DFT results

According to DFT-LDA, Ag3Au3InSn [P-6m2] (periodic 1/1 multilayer) (remark: doubtful: it includes the strain energy of another functional's geometry) has an energy of formation of -0.07 eV per atom. According to rev-vdW-DF2, ordered SnS0.25Se0.5Te0.25 [Pm] has an energy of formation of -0.43 eV per atom. At the DFT (PBE) level, CdAlGaS4 [P2] (2 + 2 superlattice) shows a density of 3.420 g/cm³, a mean distance to the nearest neighbour of 2.327 Å, a lattice constant a of 5.637 Å, a lattice constant b of 10.30 Å, a lattice constant c of 5.640 Å and a β of the conventional cell of 90.00 °. At the DFT (PBEsol) level, IrPt [P-3m1] (periodic 3/3 multilayer) shows a density of states within about 0.4 eV of the Fermi level of 1.172 states/eV per atom, a Drude plasma energy (mean over directions) of 7.804 eV, a Drude plasma energy (in the basal plane) of 8.432 eV, a Drude plasma energy (along c) of 6.362 eV, a resistivity times mean free path, ρλ (mean over directions) of 4.802 10⁻¹⁶ Ω m² and a resistivity times mean free path, ρλ (in the basal plane) of 4.082 10⁻¹⁶ Ω m². At the EAM (force field) level, Fe2Pt4CuNi [P4/mmm] (1 + 1 superlattice) (remark: not the ground state) shows a volume of 12.8 Å³ per atom. According to DFT (PBE), Hf2NbNiSi4 [Pm] has a mean distance from Hf to its 8 nearest neighbours of 2.799 Å. At the DFT (PBE) level, ZrRu3C [Pm-3m] shows a volume of 13.7 Å³ per atom. At the r2SCAN+D3(BJ) level, a two-dimensional structure of GaS shows an ionization potential of 6.60 eV. As measured, K2SeBr6 (Fm-3m) has a = 10.36 Å (K2PtCl6 type). At the r2SCAN meta-GGA level, K2SeBr6 [Fm-3m] shows a lattice constant a of 10.49 Å, a density of 3.661 g/cm³, a mean distance to the nearest neighbour of 2.830 Å and a mean distance from Br to its nearest neighbour of 2.578 Å. At the HSE06 hybrid DFT level, a sheet of ZrS2 (two layers, turned 180°, S over a deeper S) shows a calculated smallest direct gap of 2.530 eV. At the DFT (PBE) level, ordered Mo0.5W0.5N [P-3m1] (periodic 1/1 multilayer) shows a density of states within about 0.4 eV of the Fermi level of 0.461 states/eV per atom, a shear modulus (Hill average) of 232.2 GPa, a Young's modulus (Hill average) of 574.5 GPa and a highest zone-centre vibration of the computed cell of 597.8 cm⁻¹. At the DFT (PBE) level, ordered In0.25Ga0.5Al0.25As0.5P0.5 [Pm] (periodic 1/1 multilayer) shows a mean electron mass of 0.09 electron masses. At the r2SCAN meta-GGA level, ScInAlN3 [Cm] (remark: doubtful: it includes the strain energy of another functional's geometry) shows an energy of formation of -1.17 eV per atom. According to SevenNet-0 (machine-learned potential), ordered Mg0.5Zn0.5O [P-6m2] has an energy of formation of -2.05 eV per atom. According to PET-MAD-S 1.6 (machine-learned potential), ordered Sc0.5Al0.5BN2 [P3m1] (periodic 1/1 multilayer) has an energy of formation of -0.95 eV per atom. At the r2SCAN meta-GGA level, CsLuSeS [P2/m] (periodic 1/1 multilayer) (remark: doubtful) shows a mean electron mass of 0.44 electron masses. At the DFT (PBEsol) level, ordered LaTeBr0.5Cl0.5 [Pmc21] (periodic 1/1 multilayer) shows a hole mass (harmonic mean over directions) of 0.564 m_e. At the DFT (PBEsol) level, ordered Ta0.25Nb0.75As0.5P0.5 [Pmm2] shows a lattice constant a of 3.371 Å, a lattice constant b of 3.379 Å, a lattice constant c of 11.47 Å, a density of 8.536 g/cm³, a mean distance to the nearest neighbour of 2.549 Å and a mean distance from As to its 6 nearest neighbours of 2.588 Å. According to HSE06 hybrid DFT, a two-dimensional structure of BiSbSe3 (parallel-stacked bilayer, Se on top of Sb) (remark: doubtful) has an electron affinity of 4.83 eV. According to PW91, Sb [P6/mmm] has a density of states within about 0.4 eV of the Fermi level of 0.561 states/eV per atom. At the DFT-LDA level, Ba2TeSe [P4/nmm] (2 + 2 superlattice) shows a hole mass (harmonic mean over directions) of 0.376 m_e. At the LAK level, TaTiNb2Re4 [P2/m] (periodic 1/1 multilayer) shows a calculated band gap of 0.00 eV. At the DFT (PBE) level, Ta4NbVN6 [P-6] (periodic 1/1 multilayer) shows a density of states within about 0.4 eV of the Fermi level of 0.159 states/eV per atom. According to DFT (PBE), Cu4CoNiSn2 [C2/m] (periodic 2/2 multilayer) has a density of states within about 0.4 eV of the Fermi level of 0.601 states/eV per atom and a spin polarisation near the Fermi level of -5.56 %.